orthorhombic perovskite PZO (space group Pbam, no. 55), gadolinium incorporated on the lead sublattice, 4h lattice site, first shell of 8 O atoms, mean neighbour separation 2.73 Å | r²SCAN | Bader charge on Gd for defect charge state q = +1 2.23 e | Bader charge on Gd for defect charge state q = -1 2.20 e
rhombohedral BTO, gadolinium incorporated on the barium sublattice | r²SCAN | Bader charge on Gd for defect charge state q = +1 2.23 e